Computed values

Q: What does LDA give for ordered AlSe$_{0.5}$S$_{0.5}$ (P$\bar{6}$m2)?
A: The formation energy from the elements is -0.81 eV/atom.

Task: estimate the rev-vdW-DF2 result for PbZnNCl (P3m1) (-1.5% biaxial strain in the (0001) plane).
Answer: cell parameter a 3.533 Å, cell length c 8.219 Å, crystal density 6.020 g/cm^3, average nearest-neighbor distance 2.118 Å, shortest Cl nearest-neighbour distance 2.436 Å and maximum distance from Cl to its first-shell neighbors 2.436 Å

In the lab, LaNbO4 (monoclinic, C2/c) shows a density of 5.906 g/cm³ (powder, X-ray density, XRD unit cell).
Task: estimate the GGA-PBE result for LaNbO4 (P2/c).
Answer: crystal density 5.852 g/cm^3, average nearest-neighbor distance 2.003 Å, cell parameter a 5.312 Å, b-axis lattice constant 5.755 Å, cell length c 5.520 Å and interaxial angle β in the conventional cell 95.85 °

Q: What does GGA-PBEsol give for Fe$_{7}$MnB$_{4}$ (Cmm2) (+2.4% biaxial strain in the (001) plane, other dimensions held)?
A: The density of states within about 0.4 eV of the Fermi energy is 0.890 states/eV per atom, the spin polarization near the Fermi level is -6.84 %, the highest spin moment of any atom is 1.881 μ_B, the elastic strain energy is 16.66 meV/atom and the mean biaxial stress (tension positive) is 12.55 GPa.

Task: estimate the PET-OMat-S (machine-learned potential) result for MnCdSe$_{2}$ (C2/m) (-0.5% biaxial strain in the (010) plane).
Answer: elastic strain energy 0.303 meV/atom and mean biaxial stress (tension positive) -0.451 GPa

Q: What does GGA-PBE give for B1 ScN?
A: The modulus of rigidity (Hill average) is 158.1 GPa, the Hill Young's modulus E$_{H}$ is 375.7 GPa, the c$_{11}$ is 393.7 GPa, the c$_{12}$ is 104.8 GPa, the c$_{44}$ is 167.8 GPa and the Poisson's ratio (Voigt–Reuss–Hill average) is 0.189.

Q: What does PET-MAD-S 1.6 (machine-learned potential) give for GaSc$_{2}$N$_{3}$ (P$\bar{3}$m1) (-1.6% uniaxial strain along [11-20])?
A: The atomic volume is 10.6 Å³/atom.

Q: What does rigid-ion Morse (force field) give for ZnMg$_{2}$O$_{3}$ (C2/m) (-2% biaxial strain in the (001) plane)?
A: The atomic volume is 9.1 Å³/atom.

Q: What does PET-OMat-S (machine-learned potential) give for BiFeV (F$\bar{4}$3m)?
A: The modulus of rigidity (Hill average) is 25.42 GPa, the Hill Young's modulus E$_{H}$ is 72.02 GPa, the c$_{11}$ is 239.1 GPa, the c$_{12}$ is 96.62 GPa, the c$_{44}$ is 10.55 GPa and the Poisson's ratio (Voigt–Reuss–Hill average) is 0.417.

Task: estimate the r²SCAN result for Ni$_{7}$Co$_{2}$Mn$_{3}$ (P2/m) (+1.6% biaxial strain in the (001) plane).
Answer: net magnetic moment μ 1.57 μB per atom

Experimentally, MoNa2O4 (Fd-3m) has an optical gap of 4.57 eV (absorption edge from [F(R)hv]^2 plot, UV-Vis diffuse reflectance).
Task: estimate the PBEsol+U result for cubic MoNa$_{2}$O$_{4}$.
Answer: calculated bandgap energy 4.79 eV

Q: What does GGA-PBE give for a sheet of CuAlAsI (+4.8% biaxial strain in its plane)?
A: The density of states within about 0.2 eV of the Fermi energy is 0.582 states/eV per atom and the mean normal membrane stress (tension positive) is 2.221 N/m.